| formula | space group | system | method | result |
|---|---|---|---|---|
| monoclinic FeTe3 | P21/m, #11 | at the lattice parameters of TiTe3 | rev-vdW-DF2 | N(E) within ~0.2 eV of EF 0.735 states/eV per atom |
| trigonal AcFeO6Cl | P312, #149 | - | PBEsol | theoretical energy band gap 0.00 eV |